DFT results

According to r2SCAN, the (21-30) surface of hexagonal Bi2Gd6Ru (P-62m) has a surface energy of 0.88 J/m².

At the r2SCAN level, orthorhombic CrMgO4 (Cmcm) shows an electronic permittivity by r2SCAN of 3.49.

According to r2SCAN, orthorhombic CrOsV4 (Cmmm) has a plasma energy in r2SCAN of 5.52 eV, a resistivity at 300 K of a square wire 8 nm wide in r2SCAN of 14.9 μΩ cm, a phonon-limited resistivity at 77 K by Ziman's formula in r2SCAN of 0.52 μΩ cm, a Drude lifetime of the electrons at 300 K in r2SCAN of 24.4 fs, a rise of the phonon-limited resistivity with temperature at 300 K of 0.411 % per K and a ratio of the highest to the lowest resistivity by direction in r2SCAN of 1.39.

According to r²SCAN+rVV10, tetragonal CuIn2LiSe4 (I-4) has a volume of 24.9 Å³ per atom.

According to phonons at Γ and the response to a field (r²SCAN), antiperovskite BiCa3N (Pm-3m) has a static permittivity, as AMSET was given it of 24.1 and a polar phonon's effective energy of 35 meV.

According to G0W0 with spin-orbit coupling, triclinic O12Pb4TiZr3 (P1) has a computed band gap of 4.27 eV.

At the r²SCAN+rVV10 level, bismuthinite (Bi2S3) (non-spin-polarized) shows a density of 6.36 g/cm³ and a cohesive energy of 3.28 eV/atom. As measured, Bi2S3 (Pnma) has a cohesive energy of 2.8889 eV per atom (298.15 K, enthalpy of atomisation at 298 K). As measured, Bi2S3 (bismuthinite, Pnma) has a density of 6.8 g/cm³ (specific gravity of mineral).

According to HSE06, cubic MgSe8Zn7 (F-43m) has a lattice thermal conductivity along a at 300 K by the Boltzmann equation in HSE06 of 12.56 W/(m K), a lattice thermal conductivity along b at 300 K by the Boltzmann equation in HSE06 of 12.56 W/(m K), a lattice thermal conductivity along c at 300 K by the Boltzmann equation in HSE06 of 12.56 W/(m K), a free path beyond which half of the heat is carried at 300 K by the Boltzmann equation in HSE06 of 115.0 nm, a mean lattice thermal conductivity with one isotope of each element at 300 K by the Boltzmann equation in HSE06 of 13.16 W/(m K) and a share of the heat-carrying phonons' scattering that is by four-phonon collisions at 300 K by the Boltzmann equation in HSE06 of 14.0 %.

At the HSE06 level, CuHg2InSe4 (I-42m) (carriers: holes) shows a hole mass in HSE06, in the lightest direction of 0.66 mₑ, a hole mass in HSE06, in the heaviest direction of 0.81 mₑ, an assured density-of-states mass of the holes in HSE06 of 0.51 mₑ, a complexity factor of the holes in HSE06 of 0.6, an assured complexity factor of the holes in HSE06 of 0.6 and a least vertical distance from the holes' band to the next, near its edge, in HSE06 of 0.06 eV.

According to r2SCAN, monoclinic CaO4Y (Cm) has a shear modulus of 24 GPa and a Young's modulus of 67 GPa.

At the the Boltzmann equation for a metal (on r²SCAN's electron-phonon coupling, with PBEsol's spin-orbit correction) level, orthorhombic Bi3Sc4Se (Cmmm) shows a mean free path of electrons at 300 K in r2SCAN, with any correction for spin-orbit coupling of 7.4 nm, a phonon-limited resistivity at 300 K in r2SCAN, with any correction for spin-orbit coupling of 35.56 μΩ cm, a resistivity at 300 K of a square wire 8 nm wide in r2SCAN, with any correction for spin-orbit coupling of 51.5 μΩ cm, a Drude lifetime of the electrons at 300 K in r2SCAN, with any correction for spin-orbit coupling of 13.6 fs, a ratio of the highest to the lowest resistivity by direction of 1.13 and a phonon-limited resistivity at 300 K along the best direction of 33.51 μΩ cm.

At the HSE06 level, AlSnF5 (Immm) shows a computed band gap of 4.90 eV.

According to Boltzmann equation in PBEsol, CuPt-ordered AsGa2P (R3m) (temperature: 300) has a mean lattice thermal conductivity at 300 K by the Boltzmann equation in PBEsol of 36.16 W/(m K), a lattice thermal conductivity in its worst direction at 300 K by the Boltzmann equation in PBEsol of 33.80 W/(m K), a ratio of the best direction's lattice thermal conductivity to the worst's at 300 K by the Boltzmann equation in PBEsol of 1.10, a mean width of the phonons, as a share of their frequency, at 300 K by the Boltzmann equation in PBEsol of 0.67 % and a share of the lattice thermal conductivity that is tunnelling between modes at 300 K by the Boltzmann equation in PBEsol of 0.23 %. Experiment gives GaP0.5As0.5 (alloy, F-43m) a thermal conductivity of 0.14 W/(cm K) (polycrystal, 273 K, Te-, Se- or Si-doped, n = 2-4e18 cm-3).

According to Boltzmann equation in r²SCAN, with Ge's mass set to 118.7, Ca3Ge2O7 (Cmc21) (temperature: 300, grain: 20, mass of: Ge, mass: 118.7) has a mean lattice thermal conductivity at 300 K by the Boltzmann equation in r2SCAN, with one element's mass changed of 4.91 W/(m K), a lattice thermal conductivity in its best direction at 300 K by the Boltzmann equation in r2SCAN, with one element's mass changed of 5.34 W/(m K), a lattice thermal conductivity in its worst direction at 300 K by the Boltzmann equation in r2SCAN, with one element's mass changed of 4.35 W/(m K), a ratio of the best direction's lattice thermal conductivity to the worst's at 300 K by the Boltzmann equation in r2SCAN, with one element's mass changed of 1.23, a mean lattice thermal conductivity with one isotope of each element at 300 K by the Boltzmann equation in r2SCAN, with one element's mass changed of 4.94 W/(m K) and a mean width of the phonons, as a share of their frequency, at 300 K by the Boltzmann equation in r2SCAN, with one element's mass changed of 2.81 %.

At the r²SCAN+rVV10 level, tetragonal Ba3O2 (I4_1md) shows a formation energy of -2.18 eV per atom.

At the r2SCAN level, tetragonal Ba5OSb3 (I4/mcm) shows a formation energy of -1.65 eV per atom.